Calculated properties

monoclinic ZrO$_2$ (P2$_1$/c), Mo substitutional on Zr, spin state with total moment 2 μB for defect charge 0 and 3 μB for defect charge -1 by r2SCAN (remark: the host also self-traps holes; such values missed their lab check) => free-to-bound emission linewidth at 0 K (hole capture in charge state -1) 0.50 eV
beta-Si$_3$N$_4$ (P6$_3$/m), O substitutional on N, N site surrounded by 3 Si atoms averaging 1.73 Å away, m$_{tot}$(q = 0) = 1 μB, m$_{tot}$(q = -1) = 0 μB by r2SCAN (remark: one charge is never the lowest (negative U); such values missed their lab check) => free-to-bound emission linewidth at 0 K (hole capture in charge state -1) 0.63 eV